Computed values

Compound & Space group & Case & Method & Remark & Result \\
\hline
La438 & I4/mmm & tellurium incorporated on the nickel sublattice (site 2 of 2), 1 out of 6 & r2SCAN & - & N(E) within ~0.4 eV of E$_{F}$ 0.123 states/eV per atom; spin polarisation in the vicinity of the Fermi level -9.83 %; total magnetic moment per cell 4.021 Bohr magnetons; maximum site-projected spin moment 0.870 Bohr magnetons \\
K$_{2}$P$_{3}$ & Fddd & - & evGW0@r2SCAN & - & calculated width of the largest electronic gap close to E$_{F}$ 2.445 eV; calculated energy separation between the highest filled and lowest empty states 2.445 eV \\
Cu$_{2}$Ga$_{2}$YZr & P-6m2 & (11-20)-oriented surface, 8.5 Å slab & PBEsol & - & N(E) within ~0.2 eV of E$_{F}$ 0.997 states/eV per atom \\
Ba$_{2}$Li$_{2}$S$_{5}$Zr & C2/m & nickel incorporated on the lithium sublattice, 1 out of 6 & SevenNet-l3i5 (machine-learned potential) & - & ΔE$_{sub}$ 1.7 eV \\
La$_{5}$Sb$_{6}$Y & C2/m & (010)-oriented surface, 6.8 Å slab & r2SCAN+SOC & - & WF 3.5 eV \\
huntite-type Al$_{3}$B$_{4}$O$_{12}$Yb & - & neutral vacancy on the aluminum sublattice, supercell of 40 atoms & HSEsol & 4f levels left out; 4f moments left out & calculated width of the largest electronic gap close to E$_{F}$ 5.851 eV; calculated energy separation between the highest filled and lowest empty states 0.077 eV; total magnetic moment per cell 3 Bohr magnetons; maximum site-projected spin moment 0.514 Bohr magnetons \\
Al$_{2}$InP$_{3}$ & Cc & (010)-oriented surface, 17.8 Å slab & PBEsol & - & electron affinity χ 4.4 eV \\
BiSc$_{5}$Te$_{4}$ & C2/m & phosphorus incorporated on the tellurium sublattice (site 1 of 2), 1 out of 12 & TM & - & N(E) within ~0.4 eV of E$_{F}$ 0.606 states/eV per atom \\
CoCu$_{3}$Sn$_{6}$ & P2$_{1}$/c & - & PET-OMat-S (machine-learned potential) & - & mean atomic volume 20 Å3/atom \\
Nb3Mo13 & Pm-3m & - & vdW-DF2 & - & N(E) within ~0.4 eV of E$_{F}$ 0.545 states/eV per atom \\
Ga$_{4}$Ni$_{3}$RhY$_{2}$ & C222 & - & r2SCAN & - & N(E) within ~0.4 eV of E$_{F}$ 0.578 states/eV per atom \\
Mn$_{3}$Sn & P6$_{3}$/mmc & - & PBEsol & - & unit-cell parameter a 5.366 Å; c lattice constant 4.247 Å; calculated density 8.891 g/cm3; ⟨d$_{NN}$⟩ 2.492 Å; minimum nearest-neighbour distance 2.427 Å \\